Computed values

We ran HSE06 on AsF5 (I4) and found that its calculated least direct gap is 7.13 eV.

When BiCuCs2 (Cmcm) is calculated with PBE, the calculated least direct gap is 0.69 eV.

We ran r2SCAN+U on Co4Rb2O7 (C2) and found that its calculated least direct gap is 1.54 eV.

We ran HSE06 on SnMgSe3 (P42/mnm) and found that its calculated least direct gap is 1.99 eV.

When Rb2GeO3 (C2/c) is calculated with r2SCAN+U, the calculated least direct gap is 4.05 eV.

We ran r2SCAN+rVV10 on AlAuTe2 (I-42d) and found that its calculated least direct gap is 0.77 eV.

We ran HSE06 on K2NaWF6 (Fm-3m) and found that its calculated least direct gap is 3.13 eV.

We ran HSE06 on BaHf(BO3)2 (R-3) and found that its calculated least direct gap is 6.61 eV.